DFT results

Within HSE06, La on Ca's site next to La on Ca's site in CaF2 (Fm-3m) (in its lowest form at each charge) (remark: the spin is unsure; not checked against measurements) is found to have a (+1/0) defect level above the top of the valence band of 7.96 eV, a pressure coefficient of ε(+1/0) − EV of 15 meV/GPa and a linear pressure coefficient of E_CBM − ε(+1/0) of 61 meV/GPa.
Au on C's site in C (Fd-3m) (net spin 3 μB at charge 0 and 2 μB at charge -1) was studied in HISS (remark: this method missed its lab check), where its (0/−1) defect level above the top of the valence band equals 3.86 eV and its (0/−1) defect level below the bottom of the conduction band equals 2.16 eV.